first intermediate in the aqueous cleavage of the Ge-Ge bond of Ge(OH)2F-GeH3 (a cluster model of germanium) by water, 3 further explicit waters, in pure water, associative path; at this point: adduct / ωB97M-V/SMD//B3LYP-D4 / Wiberg bond index of the Ge–Ge bond to the leaving group: 0.90 / IAO net charge q(Ge) of the central atom: 1.37 e / IAO charge on the leaving Ge: 0.25 e